Within vdW-DF2, aniline adsorbed on Ir(111), with a quarter layer of O in fcc hollows (2×2) (coverage 0.98 per nm², intact) (remark: a bond of the surface opens) is found to have a shortest bond from adsorbate C to surface O of 1.42 Å.